First-principles data

| Formula | Space group | Functional | Result |
|---|---|---|---|
| HfPZr$_2$ | Cmcm | DFT-r2SCAN | shortest Zr–P bond length 2.69 angstrom; shortest Hf–P bond length 2.76 angstrom |
| AgBr$_6$Cs$_2$La | Fm-3m | r2SCAN+rVV10 | shortest Ag–Br bond length 2.80 angstrom; shortest La–Br bond length 2.90 angstrom; shortest Cs–Br bond length 4.03 angstrom |
| BaMnSe2 | P21/c | r2SCAN+rVV10 | shortest Mn–Se bond length 2.45 angstrom; shortest Ba–Se bond length 3.19 angstrom |
| GeNi$_2$Rh$_2$Si | Pmc2$_1$ | DFT-r2SCAN | shortest Ni–Si bond length 2.27 angstrom; shortest Ni–Ge bond length 2.33 angstrom; shortest Rh–Si bond length 2.42 angstrom |